DFT results

IrU₂C₂ [I4/mmm], neutral H in an interstitial position (Hᵢ), 25-atom supercell, referenced to the pure elements
functional: r2SCAN meta-GGA
remark: doubtful
defect formation energy: -0.17 eV

Bi₂Ag₉Y [P1̄], neutral antisite Ag on the Bi sublattice (AgBi), 36-atom supercell, referenced to the pure elements
functional: r2SCAN meta-GGA
defect formation energy: 0.30 eV

ScWCr4 [F-43m], neutral Sc-on-Cr antisite, 24-atom cell, from the pure elements
functional: PET-OMat-S (machine-learned potential)
defect formation energy: 1.98 eV

ZrHf₅C₄N₂ [P3m1], neutral vacancy on the C sublattice (VC) (site 3 of 4), 48-atom supercell, referenced to the pure elements
functional: HSE06 hybrid DFT
remark: doubtful: it includes the strain energy of another functional's geometry
defect formation energy: 1.84 eV

ordered In₀.₆Ga₀.₄N [Imm2], neutral vacancy on the N sublattice (VN) (site 1 of 3), 30-atom supercell, referenced to the pure elements
functional: HSE06 hybrid DFT
remark: doubtful: it includes the strain energy of another functional's geometry
defect formation energy: 2.36 eV

BrCl [Cmcm], neutral antisite Cl on the Br sublattice (ClBr), 32-atom cell, Br-rich growth conditions
functional: r2SCAN+D3(BJ)
defect formation energy: 0.83 eV

AuPtSr₂N [P4/mmm], neutral native Au interstitial (Auᵢ), 30-atom supercell, referenced to the pure elements
functional: HSE06 hybrid DFT
remark: doubtful: it includes the strain energy of another functional's geometry
defect formation energy: 1.39 eV

Mg₂OS [Pmmn], neutral native Mg interstitial (Mgᵢ), 32-atom supercell, referenced to the pure elements
functional: DFT (PBEsol)
defect formation energy: 5.50 eV

Zr5Ti3N8 [P2/m], neutral Zr-on-Ti antisite (site 2 of 3), 32-atom cell, from the pure elements
functional: DFT-LDA
remark: doubtful: it includes the strain energy of another functional's geometry
defect formation energy: -0.40 eV

Ga₉Hf₂Sc [P4/mmm], neutral antisite Ga on the Sc sublattice (GaSc), 48-atom supercell, referenced to the pure elements
functional: DFT (PBEsol)
defect formation energy: 3.12 eV

RhCrTi₂ [P4/mmm], neutral vacancy on the Cr sublattice (VCr), 32-atom supercell, referenced to the pure elements
functional: r2SCAN+rVV10
defect formation energy: 1.85 eV

AlTi₄SiC₂ [P6̄m2], neutral vacancy on the Ti sublattice (VTi) (site 1 of 2), 32-atom supercell, referenced to the pure elements
functional: HSE06 hybrid DFT
remark: doubtful: it includes the strain energy of another functional's geometry
defect formation energy: 5.47 eV

VNbCSn [P3̄m1], neutral vacancy on the C sublattice (v_C) (next to 6 V), 32-atom supercell, referenced to the pure elements
functional: r2SCAN+SOC
remark: doubtful
defect formation energy: 2.22 eV

Ga₂Pd₉Ta [P4/mmm], neutral antisite Pd on the Ga sublattice (PdGa), 48-atom supercell, referenced to the pure elements
functional: r2SCAN meta-GGA
defect formation energy: 2.06 eV

SrPtIn4 [P21/m], neutral O interstitial, 24-atom cell, from the pure elements
functional: DFT (PBEsol)
defect formation energy: -2.58 eV

CsAlTe3 [P21/c], neutral Te-on-Al antisite, 40-atom cell, from the pure elements
functional: HSE06 hybrid DFT
remark: doubtful: it includes the strain energy of another functional's geometry
defect formation energy: 3.42 eV